DFT results

Ca8Mn5Ti3O23 [Pmm2]
functional: r2SCAN+U
μ_0M_s: 0.45 T
spin polarization at E_F: 100 %

BaBiVO5 [P-1]
functional: r2SCAN shifted to the HSE06 gap
n(589 nm) at 34° from the a axis: 2.05
refractive index at 589 nm in a direction 33° from the b axis: 2.07
refractive index at 589 nm at 44° to the c axis: 2.13

Cr2Rh3Zn [#47]
functional: r2SCAN
stiffness matrix element C44: 127 GPa
stiffness matrix element C55: 78.7 GPa
stiffness matrix element C66: 139 GPa

Hf3Mn [#71]
functional: r2SCAN
average Bader volume per Hf atom: 18.5 Å³
average Bader volume per Mn atom: 20.5 Å³